| formula | space group | system | theory | remark | result |
|---|---|---|---|---|---|
| H-loss step CH2CC* → CHCC* + H* on the ScSi(010) slab (Sc/Si-terminated, bulk cell edges c < a < b) | - | - | optB88-vdW//rev-vdW-DF2 | not checked against measurements; the program warned about an electronic state | reaction energy for separately adsorbed reactants and products 0.17 eV |
| Pca2_1 HfO2 (011) slab in vacuum (8 cation layers) | - | polar axis c, with 3 × (O replaced by NH) on each face per 37 Å² cell | r2SCAN+rVV10 | not checked against measurements | mean bond length of N bound to 4 cations (inside the film) 2.14 Å; mean Bader charge of N bound to 4 cations (inside the film) -1.69 e |
| a-SiO2 in the dried state (surface concentration of free OH: 1.4/nm²) with Si sites that are strained and exposed | - | HfCl4 adsorbed on a full inhibitor layer of aniline (bound by aniline → C6H6N* + H*; 1.4 per nm²), 1.45 nm² cell | HSE06-D3(BJ)//r2SCAN+rVV10 | not checked against measurements; one patch of a glass that a learned potential made; the slab has a lower form | energy of molecular adsorption, with negative values meaning bound -1.32 eV |
| amorphous InGaZnO4 generated with a cooling rate of 3 K/ps | - | Zn atom (bonded to 4 O; 2.82 Å from the defect) at interstitial H (charge -1; as a hydroxyl; nearest metals Zn at 2.5 Å, Ga at 2.7 Å, Ga at 2.8 Å, Zn at 2.8 Å and In at 2.9 Å) | HSE06 on r2SCAN geometries | such values missed their lab check; a learned potential made the glass; metals trap two of the electrons, and in HSE06 such forms are almost never as stable as charge +1 | C_Q(⁶⁷Zn) -31.1 MHz |
| AlBr3 adsorbed on bare Cu(111) | - | coverage 1.14 per nm², intact | rev-vdW-DF2 | the same calculation in r2SCAN+rVV10 missed its lab check; counts from the monomer, though the vapour can be largely dimers | E_ads (negative for stable adsorption) -1.61 eV |
| B/P co-doped amorphous silica (3 B and 2 P per 14 Si, Si28B6P4O75 supercell) | - | reaction Si-O + NH3 → Si-NH2 + H-O of one molecule with one Si-O bond, at one 1.65 Å bond picked for a low product, with the attacked Si bonded to 4 O, and the leaving O to 1 P and 1 Si at an angle of 137° to the bond | r2SCAN+rVV10 | the glass is a bond-switching model; rough, as the saddle's unstable mode wasn't resolved | zero-point energy (ZPE) contribution to the transition state energy, referenced to the isolated molecule and the empty glass 0.12 eV |
| TiC | Fm-3m | randomly placed O atoms on C sites, 12.0 per 100 lattice sites, or 24% of the C sites, atoms at rest, averaged over directions | PBEsol + Kubo-Greenwood | not checked against measurements | electrical resistivity in the T → 0 limit 57.4 μΩ-cm; residual resistivity per unit defect concentration 4.8 μΩ cm per % of sites |
| amorphous In-Ga-Zn-O (In:Ga:Zn = 1:3:2) | - | Zn atom (neighbours O at 1.94, 1.97, 1.98 and 2.07 Å; nearest metal Ga at 2.94 Å; 4.92 Å from the defect) at an O vacancy (charge +1; the missing O was bonded to 1 In and 2 Ga; nearest metals Ga at 1.8 Å, Ga at 1.8 Å, In at 2.5 Å, Ga at 3.0 Å and Zn at 3.2 Å) | HSE06 on r2SCAN geometries | not checked against measurements; a learned potential made the glass; the isotropic part lacks core polarization; this form is never the stable one in HSE06 | ⁶⁷Zn isotropic hyperfine parameter A_iso 11.5 MHz; principal value of A(⁶⁷Zn) with the smallest magnitude 10.7 MHz; zinc-67 principal hyperfine parameter A of intermediate magnitude 10.9 MHz; zinc-67 principal hyperfine parameter A of largest magnitude 12.9 MHz |
| gaseous SeCl | - | name: selenium monochloride | PBE0-D3(BJ)//ωB97X-D3(BJ) | this method's mean absolute error is over its lab check's limit | adiabatic electron affinity (AEA) 2.34 eV |
| an N vacancy near the interface of Si4O5N2 on Si(001) | - | 0.4 Å into the amorphous Si4O5N2 from interface 1, at a site bonded to 3 Si | HSE06 | one site in one model; one charge is only metastable; this method missed its lab check; includes rebonding | ΔQ = (Σ mi ΔR_i²)^½ between charge states 0 and -1 12.1 amu^½ Å |
| dissociative attachment of an electron to an isolated GaF3(thf) molecule to give atomic fluorine and a GaF2(thf)⁻ anion made up of loosely bound fragments | - | thf: tetrahydrofuran | B2GP-PLYP-D3(BJ)//ωB97X-D3(BJ) | not checked against measurements | minimum energy thermochemically required for the reaction at 0 K 3.39 eV |
| elementary step *SiF → *F + *Si on Ir(211) | - | - | harmonic transition-state theory on RPBE//rev-vdW-DF2 | - | lg(k_fwd/s⁻¹) at 200 °C -7.4; lg(k_fwd/s⁻¹) at 300 °C -3.9; lg(k_fwd/s⁻¹) at 400 °C -1.3; log10(k_rev/s⁻¹) at 300 °C, per site at unit coverages 7.0 |
| 2-atom Ti cluster on TiN(111) capped by 1 ML NH occupying the N sites of the following layer | - | lowest form found, including any reaction with the surface | r2SCAN+rVV10 | it reacts with the surface, and a lower structure may well be missing; an idealized termination | smallest Ti-Ti separation within the cluster 2.81 Å; minimum distance to surface N atoms 1.94 Å; cluster charge by Bader (QTAIM) partitioning 3.21 e; cluster-projected net spin moment, Hirshfeld scheme 1.2 μB; adhesion energy relative to the free cluster frozen in its supported geometry (positive = bound) 9.77 eV |
| the aqueous oxidation of the Ge-Si bond of Ge(OSiH3)2(SiH3)-SiH3 (a cluster model of SiGe under its native oxide) by HO2⁻ | - | 3 further explicit waters, etchant at 1 mol/L, multistep oxidation | ωB97M-V/SMD//B3LYP-D4 | this method missed its lab check; ωB97M-V's barriers for Ge and SiGe are far above those from measured etch rates | Gibbs energy of activation at 25 °C taken as the largest increase from the reactants or any preceding minimum 38.1 kJ mol⁻¹; log10(k_Eyring/s⁻¹) per bond at 25 °C with 1 mol/L etchant 6.1 |
| bare C54-TiSi2(001) slab | - | reaction C5H13O2Si* → C3H7* + C2H6O2Si* at a full inhibitor layer of trimethoxy(propyl)silane (bound by Si(nPr)(OMe)3 → SiC5H13O2* + CH3O*; 1.3 per nm²), 1.57 nm² cell | r2SCAN+rVV10 | this method missed its lab check on layers' densities and losses; other bonds change too; the products may lie far above their lowest places; the slab has a lower form | energy of reaction to the adsorbed products 0.93 eV |
| single adatom of Au on a one-layer-thick WSe2 sheet | - | - | r2SCAN+rVV10 | - | shortest distance to an Se atom at the most stable adsorption site 2.53 Å; Δz from the clean surface's topmost atom, at the most stable binding site 2.24 Å; q_Bader at the most stable adsorption site -0.13 e; absolute Hirshfeld spin moment of the adatom at its most stable site 0.62 μB |
| the aqueous cleavage of the Si-C bond of SiF3-CH2SiH3 (a cluster model of SiC or SiCO) by water | - | 3 further explicit waters, in pure water, associative path | ωB97M-V/SMD//B3LYP-D4 | this method missed its lab check | Eel(product complex) − Eel(separated reactants) -104.1 kJ mol⁻¹ |
| amorphous InZnO_x (In/Zn = 1/5) | - | Zn atom (bonded to 4 O; 3.72 Å from the defect) at interstitial H (charge -1; as H on metal; nearest metals Zn at 1.6 Å, Zn at 1.7 Å, Zn at 2.7 Å, Zn at 2.8 Å and In at 2.8 Å) | LAK on r2SCAN geometries | such values missed their lab check; a learned potential made the glass; usually not the lowest form at this charge | C_Q(⁶⁷Zn) 21.3 MHz |
| cubic elemental iron | Im-3m, no. 229 | in tension along [100], other stresses relaxed | RPBE | not checked against measurements; functionals differ widely for this metal | engineering tensile strain at peak stress 17.5 % |
| bare (10-10) face of GaN | - | C atom (bonded to H and 2 C; one of 5 alike) of intact adsorbed aniline, coverage 1.01 per nm² | r2SCAN+rVV10 | - | d(C–H) 1.08 Å; bonded C–C distance 1.39 Å; vertical distance above the highest heavy atom of the adsorbate-free surface 3.0 Å |
| (3 NH2 + 1 NH3) per 4 top Al atoms on AlN(0001) | - | bis(cyclopentadienyl)ruthenium adsorbed, 1.00 nm² cell | rev-vdW-DF2//r2SCAN+rVV10 | not checked against measurements; the polar slab has an unscreened field | energy of molecular adsorption, with negative values meaning bound -0.47 eV |
| polar orthorhombic (Pca21) Hf0.5Zr0.5O2 with Mg on 9.38% of the cation sites and compensating vacancies on 4.69% of the O sites | - | stress-free, one quasi-random Zr15Hf14Mg3O61 cell, single domain, axis 1 the long one and 3 along the polarization as counted from fluorite | HSE06 | not checked against measurements | piezoelectric constant e33 -0.56 C m⁻²; piezoelectric constant e31 0.08 C m⁻²; piezoelectric constant e32 -0.79 C m⁻²; piezoelectric constant e15 0.20 C m⁻²; piezoelectric constant e24 0.89 C m⁻² |
| MoO2Cl2 on the fully Si–H terminated 4H-SiC(0001) surface | - | coverage 1.02 per nm², intact | HSE06-D3//r2SCAN+rVV10 | not checked against measurements | E_ads (negative for stable adsorption) -0.50 eV |
| amorphous In-Ga-Zn-O (In:Ga:Zn = 2:3:1) | - | O atom (bonded to 3 Ga; 2.36 Å from the defect) at an O vacancy (charge 0; the missing O was bonded to 1 In and 3 Ga; nearest metals In at 1.8 Å, Ga at 2.0 Å, Ga at 2.3 Å, Ga at 2.3 Å and Zn at 3.5 Å) | HSE06 on r2SCAN geometries | such values missed their lab check; a learned potential made the glass | nuclear quadrupole coupling constant C_Q of ¹⁷O 6.21 MHz |
| F transfer from adsorbed SiHF to the Mo/Si-terminated tetragonal MoSi2(110) surface to give SiH* and F* | - | - | rev-vdW-DF2 | - | F-Si bond length in the transition state (breaking bond) 2.30 Å; abs(ν_imag) at the TS, rigid slab 196 1/cm; net atomic Bader charges summed over the adsorbate in the transition state -0.75 e; ZPE correction to Ea,fwd -0.01 eV |
| wurtzite Al0.67Sc0.33N(0001) thin-film capacitor with its top and bottom Pt(111) electrodes shorted together | - | 8 cation planes thick, ordered alloy with zigzag chains of the rarer cation, fcc Pt strained to fit the film, abrupt single-domain model, with Al in place of all the outermost cations at its top interface, polarized toward the top interface, planes counted from the interface that the polarization points away from | r2SCAN+rVV10 | not checked against measurements | layer-projected DOS at the Fermi energy, cation layer 1 0.021 per eV per cation; layer-projected DOS at the Fermi energy, cation layer 2 0.0027 per eV per cation; layer-projected DOS at the Fermi energy, cation layer 3 0.00034 per eV per cation; layer-projected DOS at the Fermi energy, cation layer 4 9.7e-05 per eV per cation; layer-projected DOS at the Fermi energy, cation layer 5 0.00039 per eV per cation; layer-projected DOS at the Fermi energy, cation layer 6 0.00063 per eV per cation |
| elementary step MoO2* → MoO* + O* on β-Mo2N(001) (Mo/N termination) | - | - | rev-vdW-DF2 | - | Mo-O bond length in the transition state (breaking bond) 3.13 Å; abs(ν_imag) at the TS, rigid slab 179 1/cm; net atomic Bader charges summed over the adsorbate in the transition state -1.28 e; ZPE correction to Ea,fwd -0.03 eV |
| Pca2_1 ZrO2:Ge with 6.25% Ge on the cation sublattice and 3.12% uncompensated O vacancies on the O sublattice | - | stress-free, one quasi-random Zr30Ge2O62 cell, uniform polarization reversal with oxygen crossing the cation planes, through Pbcm | r2SCAN | not checked against measurements | energy barrier to polarisation reversal, ΔEb 133.9 meV per formula unit; energy of the switched state relative to the initial state, with the dopant sites unchanged -1.3 meV per formula unit; half of the polarisation reversal 2P_s along the c-axis 73.5 μC/cm² |
| clean Si(001)-(2×1) surface | - | band of the Si-Si stretch of SiH3 bonded to Si (one mode per cell) at the reacting site after the step Si2H6(g) → Si2H5* + H* (at neighbouring atoms of two dimers in one row (bare Si and bare Ge)), 2.4 nm² cell | rev-vdW-DF2 | the product may have lower forms | harmonic frequency 420 1/cm |
| Ga2O3 in the amorphous phase | - | metal with the most spin at interstitial H (charge 0; with a neutral H atom or a hole on O) | r2SCAN | not checked against measurements; a learned potential made the glass; this method's Ga and In couplings were 30 to 70% too small in two measured radicals; the isotropic part lacks core polarization; such forms are almost never the stable ones; some sites aren't minima in HSE06; some sites ionize in HSE06 | isotropic ⁶⁹Ga hyperfine coupling (mean over 7 sites where that is Ga) -54.0 MHz; isotropic ⁶⁹Ga hyperfine coupling (lowest of 7 sites where that is Ga) -198 MHz; isotropic ⁶⁹Ga hyperfine coupling (highest of 7 sites where that is Ga) 147 MHz; scatter (1σ) of the isotropic ⁶⁹Ga hyperfine coupling (over 7 sites where that is Ga) 120 MHz |
| 5-coordinate surface site on α-AlF3(01-12) | - | reaction Al(HCOO)2* + F* → Al vacancy + AlF(HCOO)2(g) at a top Al atom (originally bonded to 5 F), 1.92 nm² cell | rev-vdW-DF2//r2SCAN+rVV10 | not checked against measurements; a state may be metastable | desorption energy (E_des) of the etch product 5.45 eV |
| hexagonal boron nitride | - | silicon interstitial | r2SCAN+rVV10 | - | distance between Si and its nearest neighbor N in the +2 charge state 1.97 Å; distance between Si and its nearest neighbor B in the +1 charge state 2.17 Å; distance between Si and its nearest neighbor N in the 0 charge state 1.98 Å; distance between Si and its nearest neighbor N in the -1 charge state 1.97 Å; distance between Si and its nearest neighbor B in the -2 charge state 1.97 Å; distance between Si and its nearest neighbor B in the -3 charge state 1.99 Å |